Computed values

RhIrPt (Pnma) by r2SCAN -> calculated density 18.86 g/cc, energy relative to competing phases 47 meV atom⁻¹, cohesive energy (E$_{coh}$) 6.04 eV/atom, density of states at the Fermi energy 1.39 per eV per atom
cubic AlLuF$_{6}$ (Pn$\bar{3}$) by r2SCAN -> calculated density 4.49 g/cc, energy relative to competing phases 30 meV atom⁻¹, cohesive energy (E$_{coh}$) 5.75 eV/atom
trigonal TeO$_{2}$ (tellurium(IV) oxide) (P3$_{2}$21) by r2SCAN -> calculated density 5.60 g/cc, energy relative to competing phases -61 meV atom⁻¹, cohesive energy (E$_{coh}$) 3.71 eV/atom [measured: TeO2 (P41212): cohesive energy 3.57 eV per atom (heats of formation); TeO2 (paratellurite, P41212): density 5.9 g/cm³ (single crystal, 293 K)]
orthorhombic Li$_{3}$IBr$_{2}$ (Cmc2$_{1}$) by r2SCAN -> calculated density 3.09 g/cc, energy relative to competing phases 4 meV atom⁻¹, cohesive energy (E$_{coh}$) 3.06 eV/atom